crystal & case & method & remark & core-level N 1s binding-energy shift (relative to the perfect crystal) [eV] & initial-state part of the N 1s shift (relative to the perfect crystal) [eV] & final-state (screening) part of the N 1s shift (relative to the perfect crystal) [eV] \\
\hline
hexagonal GaN & Ga interstitial, charge +1, atom: N with 5 Ga at 2.01 to 2.10 Å, 2.1 Å from the defect & r²SCAN ΔSCF & such values missed their lab check & 0.77 & 1.07 & -0.30 \\